{"compound": "SrCaMgTe3", "space_group": "C2/c", "method": "PBEsol+D3(BJ)", "mean electron mass [m_e]": 0.31}